Simulation summary

Crystal  Case  Method  Remark  Isotropic hf interaction constant a of ⁶⁹Ga [MHz]  b(⁶⁹Ga) (axial hf term, A∥ = a + 2b) [MHz]
α-gallium nitride  Mn atom occupying a Ga lattice site, charge +1, spin 3/2, about Cs symmetry, nucleus: Ga with 4 N at 1.93 to 2.00 Å, 3.2 Å from the atom with the most spin, mean of 2 alike  r²SCAN on HSE06 geometries  the isotropic part lacks core polarization; in a test radical the isotropic part was over 25% off the all-electron value  25.2  1.75